Computed values

r²SCAN+rVV10 gives monoclinic W3Te5Se (Cm) a volumetric mass density of 9.311 g/cm³, a mean distance to the closest neighbouring atom of 2.639 Å, a lattice parameter along the a axis of 6.066 Å, a unit-cell edge length b of 10.50 Å, a cell parameter along the c axis of 7.374 Å and an interaxial angle β in the conventional cell of 105.6 degrees.
r2SCAN gives Ca4IrRh3Ag2 (Cm) a volumetric mass density of 6.898 g/cm³, a mean distance to the closest neighbouring atom of 2.708 Å, a lattice parameter along the a axis of 6.990 Å, a unit-cell edge length b of 8.706 Å, a cell parameter along the c axis of 6.986 Å and an interaxial angle β in the conventional cell of 96.70 degrees.
r2SCAN predicts that tetragonal Au2ZnSiO4 (I-4) has a volumetric mass density of 8.707 g/cm³, a mean distance to the closest neighbouring atom of 1.869 Å, a lattice parameter along the a axis of 5.000 Å, a cell parameter along the c axis of 8.412 Å and an average nearest-neighbor distance at the 4-coordinate Au site of 2.416 Å.
PBEsol predicts that rhombohedral Ba2Ca3Ge (R-3m) has a volumetric mass density of 3.417 g/cm³, a mean distance to the closest neighbouring atom of 3.505 Å, a lattice parameter along the a axis of 7.053 Å, a cell parameter along the c axis of 15.82 Å and an average nearest-neighbor distance at the 6-coordinate Ca site of 3.462 Å.